Calculated properties

crystal	system	theory	remark	reaction entropy at 298 K and 1 bar [J/(mol K)]	zero-point contribution to the reaction enthalpy [kJ/mol]
HfCl4 + AlH(CH3)2 → HfHCl3 + Al(CH3)2Cl (gas-phase ligand exchange)	-	ωB97X-D3(BJ)	-	13.7	1.4
gas-phase reaction Hf(CH3O)3Cp + cyclo[OSiH2OSiH2] → Hf(OSiH2OSiH2(cyclo[CHCHCHCHCH]))(CH3O)3	second reactant: a molecular model of a siloxane ring of two Si; surface modeled: silica	ωB97X-D3(BJ)	-	-152.7	1.5
the gas-phase reaction WCl5 + SiF(OH)(OSiH3)2 → W(OSiF(OSiH3)2)Cl4 + HCl	second reactant: a molecular model of a silanol beside a fluoride; surface modeled: silica	ωB97X-D3(BJ)	-	-62.1	-6.2
the gas-phase ligand exchange WOF4 + BH3 → WH(O)F3 + BH2F	-	ωB97X-D3(BJ)	-	29.6	4.5
gas-phase abstraction Ru(C2H5)Cp(CO)2 + OH → Ru(CH3CH)Cp(CO)2 + H2O	-	ωB97X-D3(BJ)	-	19.1	-4.3
vapor-phase conversion of Co(CH2CHCH2)(CO)2 into CoH(CH2CHCH2)Cl(CO)2 via HCl oxidative addition	-	ωB97X-D3(BJ)	a species has a lower, rearranged form; the path may end in a higher isomer of the product	-153.9	12.0
the gas-phase oxidative addition Ru(CO)4 + CH3CH2I → Ru(C2H5)I(CO)4	-	ωB97X-D3(BJ)	-	-177.6	6.5
the gas-phase ligand exchange HfI4 + BH3 → HfHI3 + BH2I	-	ωB97X-D3(BJ)	-	37.6	-1.0